{"formula": "α-cristobalite SiO2(101) slab bearing 4.9 single silanols (≡Si-OH) per square nanometer of surface", "case": "band of the Si-O stretch of OH bonded to Si (mixed with the bend of OH bonded to Si; motion of the slab's own bonds; 6 modes per cell) at the reacting site before the step O-H* + SiMe2(NMe2)2 → O-SiMe(NMe2)2* + CH4, A_cell = 1.6 nm²", "xc": "r2SCAN+rVV10", "remark": "not checked against measurements", "IR intensity per cell with the field normal to the surface [km/mol]": 470}